Simulation summary

Q: What does r2SCAN on r2SCAN+rVV10 geometries give for a surface W atom (bonded to H and 10 W, and to 2 C of the adsorbate; 0.1 Å above the adsorbate-free surface's top heavy atom) beside the adsorbed product of the step Et* → CH2=CH2* + H* (earlier: Et is adsorbed alone) on bare W(110) surface (at a coverage of 0.88/nm²) (remark: the product may have lower forms)?
A: The Bader charge of W (ground state) is 0.46 e and the Bader charge of W (with the core hole, counting its charge) is -0.12 e.

Task: estimate the r2SCAN result for an extra W atom in amorphous LaAlO3 (charge +6, mean over cells' lowest sites) (remark: a learned potential made the glass).
Answer: Bader charge of W 3.09 e and net spin moment 0.0 μB

Task: estimate the r2SCAN result for a W-on-Hf substitution next to an O-site vacancy (W_{Hf}–V_{O}) in ordered Hf0.5Zr0.5O2 (space group Pc, #7) (polar orthorhombic phase, Hf and Zr in alternate (001) planes, charge -2, on the O site with 2 Zr at 2.04 to 2.16 Å and 1 Hf at 2.13 Å, atom: W with 5 O at 2.04 to 2.36 Å and 1 Zr at 2.70 Å, part of the defect).
Answer: Bader charge of W (ground state) 0.98 e

Q: What does r2SCAN give for a N-on-S substitution next to a Ta-on-W substitution (N_{S}–Ta_{W}) in tungstenite (S2W) (space group P63/mmc, #194) (2H polytype, at the measured lattice, charge 0, atom: W with 1 N at 2.00 Å and 5 S at 2.40 to 2.43 Å, 2.0 Å from the defect)?
A: The Bader charge of W (ground state) is 1.53 e and the change in the Bader charge of W (from the perfect crystal) is 0.15 e.

Task: estimate the r2SCAN result for the W interstitial (W_{i}) in NiSi2 (space group Fm-3m, #225).
Answer: Bader charge of W 0.13 e, magnetic moment of W 0 μB, relaxation volume 14.8 Å³, shortest W-Si distance 2.49 Å and shortest W-Ni distance 2.77 Å

Task: estimate the r2SCAN result for a Re-on-W substitution next to a Se-site vacancy (Re_{W}–V_{Se}) in 2H-Se2W (2H polytype, at the measured lattice, charge +1, atom: W with 5 Se at 2.49 to 2.53 Å and 1 Re at 3.07 Å, 2.5 Å from the defect).
Answer: Bader charge of W (ground state) 0.98 e and change in the Bader charge of W (from the perfect crystal) -0.10 e

Q: What does r2SCAN give for an extra W atom in organosilicate glass (SiCOH) with CH2 as a quarter of its bridges (charge +1, mean over cells) (remark: the glass is a bond-switching model; an electronic state is unsure; a saddle is unconfirmed)?
A: The Bader charge of W (at the transition state of migration) is 1.23 e, the net spin moment (at the transition state of migration) is 2.3 μB, the distance from W to its nearest atom (at the transition state of migration) is 1.75 Å and the strain energy of the glass (at the transition state of migration) is 5.57 eV.

Task: estimate the r2SCAN result for W on Ti's site in Ti2AlC (space group P63/mmc).
Answer: Bader charge of W 0.35 e, magnetic moment of W 0 μB, relaxation volume -3.0 Å³ and shortest W-C distance 2.09 Å

Task: estimate the r2SCAN on r2SCAN+rVV10 geometries result for a W atom (bonded to O and 4 Cl, and to 2 Rh of the surface) of intact adsorbed WOCl4 on bare Rh(111) (coverage 1.01 per nm²) (remark: partly dissociated, with a bond stretched by over 18%; at best metastable, as a reacted form is lower).
Answer: Bader charge of W (ground state) 2.06 e, Bader charge of W (with the core hole, counting its charge) 1.63 e and adsorbate's gain of Bader electrons with the core hole (which overstates the charge transfer) 1.18

Q: What does r2SCAN give for the W-O pair (W on Al's site and interstitial O) in CuAl2 (space group I4/mcm) (θ phase structure, 96-site supercell, 2.22 Å apart, sharing no host neighbours, O beside 3 Al) (remark: leaves out electrons at density maxima between the atoms)?
A: The Bader charge of W is -0.65 e and the Bader charge of O is -1.72 e.

Q: What does r2SCAN on r2SCAN+rVV10 geometries give for a W atom (in F5W; bonded to 5 F, and to O of the surface) of the adsorbed product of the step O-H* + WF6 → O-WF5* + HF on Ge(100)-2×1 surface saturated with H–Ge–Ge–OH dimers, all oriented the same way within a row (at a coverage of 0.78/nm²) (remark: the product may have lower forms; less sure, as electrons probably drifted into a level that the hole pulls down)?
A: The Bader charge of W (with the core hole, counting its charge) is 3.05 e and the adsorbate's gain of Bader electrons with the core hole (which overstates the charge transfer) is 0.86.